Zn5S4Te in I-4m2 by DFT (PBEsol) (remark: doubtful) → mean electronic relative permittivity 6.805, mean lattice thermal conductivity at 300 K 11.80 W/(m K), lattice thermal conductivity across the c axis at 300 K 13.95 W/(m K), mean lattice thermal conductivity at 300 K with a single isotope of each element 12.44 W/(m K), long-wavelength refractive index (mean over directions) 2.609
CsNO2 in Imm2 by AM05 (remark: without LO-TO splitting) → highest zone-center phonon 1317 cm⁻¹
Hf₃CN₂ in P3̄m1 by rSCAN → density of states within about 0.2 eV of the Fermi level 0.257 states/eV per atom
NbIrCuAl in F4̄3m by hybrid DFT (HSE06) → calculated smallest direct gap 1.597 eV
KLiCdS₂ in I4̄m2 by DFT (LDA) → electron effective mass 0.23 electron masses
Ti₄CuZn in P4/mmm by DFT (LDA) → calculated band gap 0.00 eV
TiMo₄Al₃ in I4/mmm by PET-OMat-S (machine-learned potential) → formation energy -0.11 eV per atom
Pb₄SSe₂Te in R3m by DFT (LDA) (remark: doubtful: it includes the strain energy of another functional's geometry) → formation energy -0.48 eV per atom
Ag₂InGaSe₂Te₂ in C2, ε_biax = +2% in the (001) plane by r2SCAN+rVV10 → volume 29.4 Å³ per atom
Cu4Si2S4TeSe in Cm by hybrid DFT (HSE06) → highest zone-centre vibration of the computed cell 559.5 cm⁻¹, energy of mixing from Cu2SiS2Se and Cu2SiS2Te in the Imm2 structure 1.991 meV/atom
Rb2Li2ThO4 in C2/m, +2.25% biaxial strain in the (010) plane by DFT (PBEsol) → energy relative to the unstrained cell 5.881 meV/atom, mean in-plane stress, positive in tension 2.509 GPa
FeCo₂Pt in P4/mmm by DFT (r2SCAN) → density of states within about 0.2 eV of the Fermi level 0.700 states/eV per atom, mean Fermi velocity 4.203 10⁵ m/s, spin polarisation near the Fermi level -67.32 %, largest spin moment on one atom 3.167 μB
Mg₄InGaBi₂N₈ in Pm by DFT (PBEsol) (remark: doubtful: two programs disagree under PBEsol) → formation energy -0.19 eV per atom
BaIr2Ru in R3m by DFT (PBEsol) → bulk modulus 113 GPa
Al3AsSb2 in I-4m2, +3% uniaxial strain along [001] by PBEsol+D3(BJ) → volume 26.4 Å³ per atom
Sc₃Ru₂Tl in P4/mmm by DFT (PBEsol) → volume 18.0 Å³ per atom